Formula, Case, Theory, Remark, Result
O diffusion along the coincidence interface of Cu(111) with two sheets of graphene, "surface cell ratio 12:13, relative rotation 16.1°, residual graphene strain -1.5% / -1.5%", r2SCAN+rVV10, the same calculation in r2SCAN missed its lab check; an idealized interface, Em of interstitial O along [-101] 0.39 eV; Em of interstitial O along [1-21] 0.39 eV
O diffusion along the Σ7 (21-30)[0001] symmetric tilt grain boundary in hcp Ru, -, DFT (r2SCAN), this method missed its lab check, Em of interstitial O along [0001] 0.70 eV; Em of interstitial O along [4-510] 2.26 eV